Calculated properties

o-hafnia [Pca21], pair made of F on the O site and Sc on the Hf site, charge +1, spin 1/2, on the O site with 3 Hf at a mean 2.10 Å, about C1 symmetry, nucleus: F with 1 Sc at 2.15 Å, 2 Hf at 2.24 to 2.26 Å and 1 O at 2.47 Å, part of the defect, 2.96 Å from the atom with the most spin
functional: HSE
remark: a lower, rearranged state exists; the electron may be partly the host's own; in a test radical the isotropic part was over 25% off the all-electron value
principal fluorine-19 hyperfine coupling closest to zero: 1.45 MHz
¹⁹F hyperfine A-tensor eigenvalue with the second-largest absolute value: -3.81 MHz
largest-magnitude ¹⁹F HFC tensor principal component: -4.70 MHz
A_FC^core(¹⁹F): 0.22 MHz

HfZrO4 [Pc], F on O's site next to Sc on Hf's site, polar orthorhombic phase, Hf and Zr in alternate (001) planes, charge +1, spin 1/2, on the O site with 2 Hf and 1 Zr at a mean 2.11 Å, about C1 symmetry, nucleus: F with 1 Sc at 2.15 Å, 1 Hf at 2.26 Å and 1 Zr at 2.27 Å, part of the defect, 2.95 Å from the atom with the most spin
functional: HSE
remark: a lower, rearranged state exists; in a test radical the isotropic part was over 25% off the all-electron value
principal fluorine-19 hyperfine coupling closest to zero: 1.30 MHz
¹⁹F hyperfine A-tensor eigenvalue with the second-largest absolute value: -4.04 MHz
largest-magnitude ¹⁹F HFC tensor principal component: -4.96 MHz
A_FC^core(¹⁹F): 0.22 MHz